Y2CuNi in P4/mmm; r²SCAN; phonon contribution to the basal-plane electrical resistivity at 300 K: 19.08 uOhm cm; ρc (phonon-limited, 300 K): 20.33 uOhm cm; λe-ph: 0.504; electron mean free path at 300 K: 4.900 nm
ordered Mg0.5Zn0.5Se in P-4m2; DD-RSH-CAM; calculated min. direct gap: 3.430 eV